formula	case	method	remark	Ir 4f7/2 core-level binding energy relative to EF (calibrated against one experimental peak) [eV]	Ir 4f7/2 binding energy shift relative to the substrate peak [eV]
p(2×2)-O/Ir(111) (0.25 ML, fcc hollow)	surface Ir atom (bonded to 9 Ir, and to 2 C of the adsorbate; 1.0 Å below the adsorbate-free surface's top heavy atom) beside intact adsorbed pyrrole, coverage = 0.98/nm2	RPBE ΔSCF on r²SCAN+rVV10 geometries	its lab check passed, but had no case like this; a bond of the surface opens	60.53	-0.28